First-principles data

[r2SCAN+rVV10] PtCoSb6 (C2/m): magnitude of the spin contribution to the cobalt magnetic moment in the presence of SOC = 0.65 μ_B, total spin magnetic moment with spin-orbit coupling = 0.74 μB per formula unit